pristine W(110) compared with an amorphous Si3N4 surface carrying 4.3 NH2 and 4.3 NH groups per nm², initial uptake of HfI4 after the inhibitor bis(dimethylamino)dimethylsilane (100 Pa; a full layer wherever it stays), precursor at 10 Pa / transition-state theory on rev-vdW-DF2//r2SCAN+rVV10 (no better than guessing on published processes) (remark: this method missed its lab check on sticking probabilities; first steps on ideal surfaces, not a film's selectivity; one patch of a glass that a learned potential made; the limits are for a further step that takes 1 s or no time; the slab has a lower form; this approach missed its lab check on selectivity; uptake on Si3N4 may be too high; uptake on W(110) is rough) / lower bound on log10 of the ratio of uptake rates, W(110) to Si3N4, at 150 °C: -15.3 / lower bound on log10 of the ratio of uptake rates, W(110) to Si3N4, at 250 °C: -13.3 / lower bound on log10 of the ratio of uptake rates, W(110) to Si3N4, at 350 °C: -11.8 / upper bound on log10 of the uptake-rate ratio, W(110) to Si3N4, at 150 °C: -9.7 / upper bound on log10 of the uptake-rate ratio, W(110) to Si3N4, at 250 °C: -8.8 / upper bound on log10 of the uptake-rate ratio, W(110) to Si3N4, at 350 °C: -8.2